First-principles data

LAK on r2SCAN geometries predicts that an H atom (neighbours Zn at 1.64 Å (which has 3 O), In at 2.08 Å (6 O); nearest O at 2.41 and 2.65 Å) at an O vacancy holding one H (charge -1; as H on metal; the missing O was bonded to 2 In, 1 Ga and 1 Zn; nearest metals In at 1.6 Å, In at 2.0 Å, Zn at 2.2 Å, Ga at 3.3 Å and Ga at 3.4 Å) in InGaZnO4 in the amorphous phase (remark: such values missed their lab check, which had only other elements; a learned potential made the glass; metals trap two of the electrons, and in HSE06 such forms are almost never as stable as charge +1) has a C_Q(²H) of 0.074 MHz and a quadrupole asymmetry parameter η of 0.07.
DFT (r2SCAN) gives an O atom (bonded to 2 In and 1 Ga at 1.86 to 2.20 Å) in amorphous InGaZnO_x (In/Ga/Zn molar ratio 4/1/1) (defect-free, quenched sample 4) (remark: such values missed their lab check; a learned potential made the glass; the sign means little, as η is near 1) a ¹⁷O quadrupole coupling C_Q (eQV_zz/h) of -5.42 MHz and a quadrupole asymmetry parameter η of 0.92.
transition-state theory on r2SCAN+rVV10 predicts that the ligand transfer F* + AlH(CH3)2 → H* + AlF(CH3)2, which hands H to a top Zr atom (originally bonded to 6 F) on β-ZrF4(100) (1.54 nm² cell) (remark: this method missed its lab check on barriers; a higher saddle may lie on the way; a lower path may exist; the products lie above the transition state) has a log10(k/s⁻¹) from the adsorbed state at 150 °C of 5.5, a log10(k/s⁻¹) from the adsorbed state at 250 °C of 6.8 and a log10(k/s⁻¹) from the adsorbed state at 350 °C of 7.7.
ωB97M-V//ωB97X-D3(BJ) predicts that gaseous HfCp2Cl⁺ (cation of: chlorobis(cyclopentadienyl)hafnium) has a 2S+1 (ground state) of 1.
harmonic transition-state theory on RPBE//rev-vdW-DF2 gives TaI2(ads) → TaI(ads) + I(ads) on Si-terminated TaSi2(10-12) (remark: the surface itself rearranges) a log10(kf/s⁻¹) at 200 °C of 13.0, a log10(kf/s⁻¹) at 300 °C of 13.1, a log10(kf/s⁻¹) at 400 °C of 13.1 and a lg(k_rev/s⁻¹) at 300 °C, site-normalised, unit coverages of 9.3.
ωB97M-V//ωB97X-D3(BJ) gives the gas-phase protolysis Nb((CH3)3CN)(N(CH3)2)3 + HCl → Nb((CH3)3CN)(N(CH3)2)2Cl + HN(CH3)2 (remark: this method missed its lab check on transition metals' reaction enthalpies) a ΔH_rxn at 298 K of -98.2 kJ/mol, a reaction Gibbs free energy (T = 100 °C, p = 1 bar) of -110.9 kJ/mol, a reaction Gibbs free energy (T = 200 °C, p = 1 bar) of -114.3 kJ/mol, a reaction Gibbs free energy (T = 300 °C, p = 1 bar) of -117.5 kJ/mol and a reaction Gibbs free energy (T = 400 °C, p = 1 bar) of -120.6 kJ/mol.
r2SCAN-D4/SMD//B3LYP-D4 gives Hf–O bond scission in Hf(OH)3-OHf(OH)3, a molecular model of HfO2, via acidic hydrolysis with H3O⁺ in water (1 further explicit water, etchant at 1 mol/L, hydrolysis) (remark: this method missed its lab check; includes the metal's uptake of water; the metal may hold too few waters; with so few waters the separated reactants lie too high, so the etchant seems too reactive; forms with a further bridge, which can be much lower, were left out) a relative Gibbs energy of the pre-reactive complex (25 °C, separated reactants as zero) of -77.6 kJ/mol, a ΔG(separated reactants → TS) at 25 °C for Hf–O rupture of -21.7 kJ/mol and a product-complex free energy at 25 °C, referenced to the free reactants of -25.7 kJ/mol.
PBEsol ΔSCF on r2SCAN+rVV10 geometries gives a surface O atom (bonded to 2 H and 2 Al; donating 3 H bonds to O, donating an H bond to S; level with the adsorbate-free surface's top heavy atom) beside reacted MeSO3H (split into CH3O3S (with no bond to the surface) and H (on O)) on hydroxylated α-Al2O3(0001) termination with 15.3 μ-OH/nm² (coverage 0.73 per nm²) (remark: its lab check passed, but had no case like this; other products may be lower) an O 1s binding energy (referenced to the vacuum level of the adsorbate-free surface, calibrated to one measured line) of 537.51 eV and a ΔBE(O 1s) vs. the substrate peak of 3.16 eV.
B3LYP-D4/C-PCM with no outer waters predicts that aqueous [In(C2H3N3)(H2O)5]³⁺ (octahedral, singlet, ligand bound by 1 ring N, protonated at ring N; ligand, in any protonation state: 1,2,3-triazole) has a harmonic wavenumber of the highest-frequency mode of 3791 cm-1.
DFT (r2SCAN) gives Ba_i in CDO (SiCOH), CH3/Si = 2/3 (charge +2, mean over cells) (remark: the glass is a bond-switching model) a Bader charge on the barium (Ba) atom before migration of 1.73 e, a total magnetization at the starting point of the migration path of 0 Bohr magnetons, a first-neighbor distance of Ba at the starting point of the migration path of 2.73 Å and a strain energy of the glass in the initial state of migration of 1.12 eV.
transition-state theory on RPBE//r2SCAN+rVV10 gives the reaction Si2H6(g) + H* → SiH3* + SiH4(g) (exchange with a surface group; the molecule's Si atom gives one of its own H atoms to the leaving group, and takes the surface's) at a surface Si atom on H-covered Si(001)-2×1, strained by +3.0% in its plane (2.51 nm² cell) (remark: not checked against measurements) a log10 of the gas-surface reaction rate in s⁻¹ per free site at a reactant gas pressure of 1 Torr and 400 °C of -12.8, a log10 of the gas-surface reaction rate in s⁻¹ per free site at a reactant gas pressure of 1 Torr and 600 °C of -9.2, a log10 of the gas-surface reaction rate in s⁻¹ per free site at a reactant gas pressure of 1 Torr and 800 °C of -6.8 and a log10 of the gas-surface reaction rate in s⁻¹ per free site at a reactant gas pressure of 1 Torr and 1000 °C of -5.2.
DFT (r2SCAN) predicts that Si3N4 (P6_3/m, hexagonal) (β-Si3N4-type structure, in compression along [10-10], other stresses relaxed) has a length of the most stretched Si–N bond at 10% compressive strain of 1.746 Å, a length of the most stretched Si–N bond at 12% compressive strain of 1.752 Å, a length of the most stretched Si–N bond at 13% compressive strain of 1.758 Å and a length of the most stretched Si–N bond at 14% compressive strain of 1.777 Å.
optB88-vdW//rev-vdW-DF2 predicts that adsorbed CH3N(CH2)NH2 on W(110) (remark: the same calculation in rev-vdW-DF2 missed its lab check) has a formation energy referenced to gas-phase CH4, NH3 and H2 of 1.43 eV.
r2SCAN+rVV10 gives a free-standing (100) film of 6 cation layers cut from non-polar orthorhombic (Pbcn) ZrO2 (indexed on a 5.0 × 5.6 × 5.2 Å cell, at +3% biaxial strain, bare) (remark: not checked against measurements) a bulk stress σxx at the same strain (x along the 5.34 Å in-plane cell edge, tension positive) of 4.26 GPa, an in-plane stress σ orthogonal to the 5.34 Å cell vector (bulk reference at the same strain, + tensile, − compressive) of 1.57 GPa and an absolute in-plane shear stress of the equally strained bulk along the 5.34 Å lattice vector of 0.00 GPa.
optB88-vdW//rev-vdW-DF2 gives *Ru(C2H5) → *Ru(C2H4) + *H over Ru(0001) (remark: the same calculation in rev-vdW-DF2 missed its lab check; the barrier may be too low, as DFT didn't follow the whole path) an activation energy (Ea) relative to the adsorbed reactant state of 0.18 eV.
ωB97M-V//r2SCAN+rVV10 gives the etch step *OH + *OH → *O + H2O(g) (H2O forming from OH and a neighbouring OH; once the site has reacted with 2 HBr) on amorphous HfO2 with an unpassivated surface (1.19 nm² cell) (remark: not checked against measurements; one patch of a glass that a learned potential made) a desorption energy (E_des) of the gas-phase product of 1.15 eV.